First-principles data

## tetragonal P42/nmc HfO2 with Ge substituting 25% of the cations, zero stress, one Hf24Ge8O64 special quasirandom structure (SQS)
r2SCAN+rVV10 results
remark: the tetragonal cell is distorted, and is tetragonal only on average; the cell is held, and may deform if free
mean Born effective charge on Ge atoms: 4.17 e
mean Born effective charge on Hf atoms: 5.16 e
mean Born effective charge on O atoms: -2.45 e

## Ge-substituted Hf0.5Zr0.5O2 (monoclinic, P21/c) with a Ge cation fraction of 6.25%, coherent with the (111) plane of the polar phase at -1% biaxial strain, in its own most stable orientation, one SQS supercell (Hf15Zr15Ge2O64)
r2SCAN+rVV10 results
remark: the monoclinic phase is strongly distorted
mean Born effective charge on Ge atoms: 4.41 e
mean Born effective charge on Hf atoms: 5.19 e
mean Born effective charge on Zr atoms: 5.29 e
mean Born effective charge on O atoms: -2.60 e

## Pca21-phase ZrO2 with germanium on 6.25% of its cation sites and charge-uncompensated vacancies on 3.12% of its O sites, zero stress, one Zr30Ge2O62 special quasirandom structure (SQS)
r2SCAN+rVV10 results
mean Born effective charge on Ge atoms: 2.86 e
mean Born effective charge on Zr atoms: 5.38 e
mean Born effective charge on O atoms: -2.69 e

## Ge-doped monoclinic Hf0.5Zr0.5O2 (P21/c) with 3.12% of cation sites doped and uncompensated O vacancies on 1.56% of O sites, zero stress, one Zr16Hf15GeO63 special quasirandom structure (SQS)
r2SCAN+rVV10 results
mean Born effective charge on Ge atoms: 2.75 e
mean Born effective charge on Hf atoms: 5.18 e
mean Born effective charge on Zr atoms: 5.26 e
mean Born effective charge on O atoms: -2.61 e